Computed values

When rhombohedral Sb4Te2Se (No. 166) is calculated with r2SCAN meta-GGA, the energy of the cheapest swap of two unlike atoms is 0.44 eV.
When tetragonal BiPd2Sc5 (No. 140) is calculated with r2SCAN meta-GGA, the energy of the cheapest swap of two unlike atoms is 0.90 eV.
We ran r2SCAN meta-GGA on hexagonal OsNiNb (No. 194) and found that its energy of the cheapest swap of two unlike atoms is 1.60 eV.
We ran r2SCAN meta-GGA on orthorhombic Sn3Sc (No. 63) and found that its energy of the cheapest swap of two unlike atoms is 2.12 eV.
We ran r2SCAN meta-GGA on zinc-blende GaAs (No. 216) (elements: metals) and found that its energy of the cheapest swap of two unlike atoms is 2.64 eV.
When PuNi3-type Ni3Pr is calculated with r2SCAN meta-GGA, the energy of the cheapest swap of two unlike atoms is 2.02 eV.
When monoclinic TaLi3O4 (No. 13) (elements: metals) is calculated with r2SCAN meta-GGA, the energy of the cheapest swap of two unlike atoms is 1.68 eV.
We ran r2SCAN meta-GGA on rhombohedral Fe3Ge2 (No. 166) and found that its energy of the cheapest swap of two unlike atoms is 2.29 eV.
When tetragonal Ga2Te5 (No. 87) is calculated with r²SCAN+rVV10, the energy of the cheapest swap of two unlike atoms is 2.62 eV.
When orthorhombic ZnTi3N (No. 63) is calculated with r2SCAN meta-GGA, the energy of the cheapest swap of two unlike atoms is 3.16 eV.
When monoclinic In2La5 (No. 15) (elements: metals) is calculated with r2SCAN meta-GGA, the energy of the cheapest swap of two unlike atoms is 0.40 eV.
We ran r2SCAN meta-GGA on monoclinic InCd2AgS4 (No. 8) and found that its energy of the cheapest swap of two unlike atoms is 0.05 eV.
When monoclinic NiTeO4 (No. 14) is calculated with r²SCAN+U, the energy of the cheapest swap of two unlike atoms is 3.14 eV.
When trigonal InBiTeO6 (No. 163) is calculated with r2SCAN meta-GGA, the energy of the cheapest swap of two unlike atoms is 1.60 eV.
We ran r2SCAN meta-GGA on tetragonal InIr2Er2 (No. 127) (elements: metals) and found that its energy of the cheapest swap of two unlike atoms is 1.12 eV.
When hexagonal Os3MnSc2 (No. 194) is calculated with r2SCAN meta-GGA, the energy of the cheapest swap of two unlike atoms is -0.06 eV.
When rhombohedral InCdSbTe (No. 160) is calculated with r2SCAN meta-GGA, the energy of the cheapest swap of two unlike atoms is 0.44 eV.
We ran r2SCAN meta-GGA on orthorhombic WTa3 (No. 71) and found that its energy of the cheapest swap of two unlike atoms is 0.11 eV.
We ran r2SCAN meta-GGA on orthorhombic NiFe3P2 (No. 26) and found that its energy of the cheapest swap of two unlike atoms is -0.45 eV.
We ran r²SCAN+rVV10 on rhombohedral ZnCd4Te5 (No. 160) and found that its energy of the cheapest swap of two unlike atoms is -0.20 eV.
We ran r2SCAN meta-GGA on hexagonal Ni6MnHf (No. 194) and found that its energy of the cheapest swap of two unlike atoms is -0.37 eV.
We ran r2SCAN meta-GGA on orthorhombic Bi6Al2Ca5 (No. 55) and found that its energy of the cheapest swap of two unlike atoms is 1.58 eV.
We ran r²SCAN+rVV10 on Sc3In2Te6 (C2/m) and found that its energy of the cheapest swap of two unlike atoms is 0.54 eV.
We ran r²SCAN+rVV10 on K2Te3 (Pnma) and found that its energy of the cheapest swap of two unlike atoms is 1.34 eV.
When orthorhombic In2Ca5Sb6 (No. 55) is calculated with r2SCAN meta-GGA, the energy of the cheapest swap of two unlike atoms is 1.98 eV.
We ran r2SCAN meta-GGA on chalcopyrite GaCuS2 (No. 122) and found that its energy of the cheapest swap of two unlike atoms is 1.23 eV.
When orthorhombic InSmS3 (No. 62) (elements: metals) is calculated with r²SCAN+rVV10, the energy of the cheapest swap of two unlike atoms is 2.03 eV.
When orthorhombic NiCoY (No. 74) is calculated with r2SCAN meta-GGA, the energy of the cheapest swap of two unlike atoms is -0.04 eV.
We ran r²SCAN+rVV10 on tetragonal ScAsS (No. 129) and found that its energy of the cheapest swap of two unlike atoms is 3.84 eV.
When trigonal AlMn5 (No. 164) (elements: metals) is calculated with r2SCAN meta-GGA, the energy of the cheapest swap of two unlike atoms is 0.14 eV.
We ran r²SCAN+rVV10 on tetragonal BiIn7Rb2 (No. 115) and found that its energy of the cheapest swap of two unlike atoms is -0.21 eV.
When cubic ZnLiP (No. 216) is calculated with r2SCAN meta-GGA, the energy of the cheapest swap of two unlike atoms is 0.88 eV.